Computed values

| Formula | Space group | Method | Real permittivity ε′ at 633 nm | Imaginary relative permittivity (2nk) at 633 nm |
|---|---|---|---|---|
| intermetallic Cu2Au2In | C2/m | DFT (r2SCAN) | -11 | 8.8 |